formula, symmetry, case, method, remark, result
α-quartz silica, P3221, "F dopant on an O site complexed with a Hf dopant on a Si site, net magnetization 0 μB (q = +1), 1 μB (q = 0), metastable geometry for q = +1", r2SCAN + one-dimensional multiphonon theory with HSE06 coupling, "it has rearranged away from the named sites; one charge is never the lowest (negative U); the carrier changes its orbital on the way; one vibration describes it poorly; such values missed their lab check badly, and real capture can be far faster", "direct nonradiative multiphonon hole capture cross section at T = 300 K, initial charge state 0 5.5e-18 cm²"
gallium nitride, -, "P dopant on a N site complexed with a F interstitial, net magnetization 0 μB (q = +3), 1 μB (q = +2), metastable geometry for q = +2", r2SCAN + one-dimensional multiphonon theory with HSE06 coupling, "it has rearranged away from the named sites; one charge is never the lowest (negative U); the repulsion is overstated; such values missed their lab check badly, and real capture can be far faster", "direct nonradiative multiphonon hole capture cross section at T = 300 K, initial charge state +2 4e-22 cm²"
monoclinic zirconia, P21/c, "Ga dopant on a Zr site, spin-polarized, total moment 1 μB at charge state 0 and 0 μB at charge state -1", DD-r2SCAN + one-dimensional multiphonon theory with HSE06 coupling, "the same atoms are lower as another defect; the host also self-traps holes; from an extrapolated curve; near or past the s-wave limit, so it only shows fast capture; such values missed their lab check badly, and real capture can be far faster", "direct nonradiative multiphonon hole capture cross section at T = 300 K, initial charge state -1 9.7e-13 cm²"
4H-silicon carbide, -, "Sc dopant on a Si site complexed with a C interstitial, Si(k) site, total magnetization 0 μ_B (q = -1) and 1 μ_B (q = -2)", HSE06 + one-dimensional multiphonon theory, "such values missed their lab check badly, and real capture can be far faster", "direct multiphonon-emission cross section for conduction-band electron capture at 300 K, q = -1 3e-16 cm²; direct multiphonon-emission cross section for conduction-band electron capture at 150 K, q = -1 9.5e-17 cm²; direct multiphonon-emission cross section for conduction-band electron capture at 450 K, q = -1 4.6e-16 cm²; C_n (300 K, direct multiphonon capture, defect charge q = -1 before capture) 5.9e-09 cm³/s; activation energy of the electron capture cross-section near 300 K, charge state -1 0.03 eV"